Calculated properties

r2SCAN+rVV10 predicts that a free-standing (001) film of 6 cation layers cut from polar orthorhombic (Pca21) ZrO2 (polar axis c, 1×2 cell, with 2 × (OH⁻ added on the positive face and H⁺ added on the negative face), doped with 1 Al for Zr and 1 F for O per 53 Å² cell, dopants in the middle layers) (remark: not checked against measurements) has a min. Al–F dist. of 3.96 Å and an average change in bond vectors far from the dopants of 0.14 Å.